Calculated properties

Q: What does PBE give for the point defect W_Mo in hexagonal MoTaS4 (P-6m2) (doped at 1 in 4, biaxially strained by +1% in the (0001) plane)?
A: The density of states within about 0.4 eV of the Fermi level is 0.332 states/eV per atom.

Q: What does PBE give for the neutral point defect Va_S in shandite-type Sn2Ni3S2 (28-atom supercell)?
A: The density of states within about 0.4 eV of the Fermi level is 0.536 states/eV per atom.

Q: What does r2SCAN+D4 give for the (001) surface of orthorhombic InS (7.9 Å thin film) (remark: doubtful: it includes the strain energy of another functional's geometry)?
A: The surface energy is 0.47 J/m2.

Task: estimate the PBE result for a neutral Si vacancy in reidite (ZrSiO4) (I41/a) (24-atom cell).
Answer: mean outward shift of the defect site's first shell of neighbours 0.217 Å and largest shift of a host atom 0.226 Å

Q: What does PBEsol give for the point defect Be_Li in orthorhombic Cr3LiO8 (Pnnm) (1 in every 4 substituted) (remark: not the ground state)?
A: The substitution energy is 0.22 eV.

Task: estimate the PBE result for NbW3B4 (Amm2).
Answer: density of states within about 0.4 eV of the Fermi level 0.370 states/eV per atom

Q: What does HSE06 give for the (11-20) surface of rhombohedral ZrSiC2 (R3m) (4.9 Å thin film)?
A: The calculated band gap is 0.46 eV.

Task: estimate the LDA result for a two-dimensional structure of trigonal Al2MgH8 (P-3m1) (2L).
Answer: cleavage energy 0.47 J/m2